Crystal  Symmetry  Case  Functional  Remark  Result
2H-YCuO2  P63/mmc  -  the study of doping limits (r²SCAN, against HSE06's band edges)  -  p-type doping limit above the VBM -0.04 eV
SrLuCuS₃  Cmcm  -  r2SCAN meta-GGA  -  E_b (hydrogenic donor) 53.4 meV; donor Bohr radius 9.4 Å; effective static dielectric constant seen by a point charge 14.4
HfNb₃C₃  I4₁32  -  r2SCAN meta-GGA  -  bulk modulus 234 GPa
KHTe₂O₆F₂  P1  -  HSE06 hybrid DFT  -  calculated smallest valence-to-conduction band separation at the same k-point 3.32 eV; calculated band gap in the presence of spin-orbit coupling 3.33 eV
TaNi₄Pb  P4/nmm  -  r2SCAN meta-GGA  -  bulk modulus 81 GPa
TlAsS₃  Immm  -  an optimally tuned hybrid (PBE-based, with a spin-orbit correction)  -  excess of the minimum direct energy gap over E_g as predicted by the optimally tuned hybrid 0.05 eV
Cu2TiTe4  P-3m1  -  r²SCAN+D4  -  weighted surface energy γ̄ (Wulff shape) 0.30 J m⁻²; fraction of the Wulff shape covered by the predominant {hkl} family 53 %; flatness of the minimum-surface-energy crystal shape 3.24; elongation of the Wulff polyhedron 1; Wulff crystal sphericity 0.74; E_form (5 nm NP) -0.309 eV/atom
(102) ordered Mg₀.₇₅Zn₀.₂₅Te surface  I-42m  -  r2SCAN meta-GGA  -  ionization energy 5.91 eV
BaSm₂WON₄  I4/mcm  -  HSE06 hybrid DFT  4f levels left out  calculated E_g 2.07 eV
LiRh₅In₆  Pmmn  -  r²SCAN+rVV10  -  average volume per atom 16.4 Å³ per atom
ordered PtAs₀.₅P₁.₅  P2₁  -  r2SCAN meta-GGA  -  calculated density 9.52 g cm⁻³; energy above the convex hull of competing phases 19 meV per atom; E_coh 4.78 eV/atom
Ta₂Ir₅Pd  P4/mmm  -  r2SCAN meta-GGA  -  net magnetic moment μ 0.00 μB per atom
ZnBe(CN2)2  I-42d  (102) surface  r2SCAN meta-GGA  -  surface energy 0.67 J m⁻²
Au7GeTcSb7F48  P1  -  r²SCAN+rVV10  -  average volume per atom 14.6 Å³ per atom
ordered ZnSe₀.₂₅S₀.₇₅  R3m  lithium incorporated on the zinc sublattice (LiZn)  the study of a defect (r²SCAN, against HSE06's band edges)  -  dopant formation energy at mid-gap -0.27 eV
(110) Li₄ZnTeO₆ surface  C2  -  r2SCAN meta-GGA  may be polar  surface energy 1.06 J m⁻²